Computed values

We ran r2SCAN with spin-orbit coupling on Be2CdHgS4 (I-42m) and found that its Rashba character of the spin texture around the conduction band minimum in r²SCAN is 0.00 %, its uniaxial spin fraction at the CB edge (r2SCAN) is 50 %, its r²SCAN-calculated overall uniaxial share of spin polarisation at the conduction band edge is 50 % and its valley splitting at the valence band maximum (r2SCAN) is 0.000 meV.
We ran r2SCAN with spin-orbit coupling on LiTaO2 (P63/mmc) and found that its Rashba character of the spin texture around the conduction band minimum in r²SCAN is 0.00 % and its valley splitting at the valence band maximum (r2SCAN) is 0.000 meV.